Computed values

Crystal, Symmetry, Case, Functional, Remark, Result
Ti6RuFe, I4/mmm, "(100) surface, 4.2 Å film", hybrid DFT (HSE06), -, N(E) within ~0.2 eV of EF 0.871 states/eV per atom
Hf3NbAl2C2 (hafnium niobium aluminum carbide), P3m1, "(11-20)-oriented surface, 6.4 Å film", HISS, doubtful: it includes the strain energy of another functional's geometry, surface energy σ 2.6 J/m²
ζ-V2O5, C2/m, "neutral hydrogen at an interstitial site (H_{i}), 42-atom cell", WC, -, total spin magnetic moment of the cell 1 Bohr magnetons; maximum spin magnetic moment on a single atom 0.477 Bohr magnetons
BaRhBiO6 (barium rhodium bismuth oxide), P312, -, DFT-PBEsol, -, maximum spin magnetic moment on a single atom 0.902 Bohr magnetons
intermetallic Hf2VPt, P4/mmm, -, PBEsol+DMFT, -, largest lasting magnetic moment of any d shell in the paramagnetic regime 1.010 Bohr magnetons; maximum equal-time d-shell moment 2.106 Bohr magnetons; mass enhancement m*/m 1.722
CoC4N2H4Cl2, Cmmm, "isolated sheet, 1 layer", hybrid DFT (HSE06), -, maximum spin magnetic moment on a single atom 2.666 Bohr magnetons
TiPt3Se8 (titanium platinum selenide), P-3m1, "neutral fluorine at an interstitial site (F_{i}), 36-atom cell", HSE06+D3(BJ), -, N(E) within ~0.4 eV of EF 0.122 states/eV per atom
intermetallic LaPdSn2, Cmcm, -, DFT (r2SCAN), -, average volume per atom 25 Å³/atom
Ga2Te3, I41md, "Ti substituting for Ga, 1 in 12", MGGAC, -, total spin magnetic moment of the cell 1.027 Bohr magnetons; maximum spin magnetic moment on a single atom 0.964 Bohr magnetons
LaSc3Lu4S12 (lanthanum scandium lutetium sulfide), Pm, -, DFT-PBEsol, -, harmonic average of the effective mass of holes over crystal directions 0.535 m_e; enthalpy of mixing ΔH_mix from the Pnma end members LaLuS3 and ScLuS3 13.45 meV atom⁻¹
intermetallic Mg7In2, P-31m, -, PBEsol+D3(BJ), doubtful, N(E) within ~0.2 eV of EF 0.327 states/eV per atom
Tl2HgSiTe4, I-42m, "(001) surface, 7.0 Å film", DFT-PBEsol, -, surface energy σ 0.5 J/m²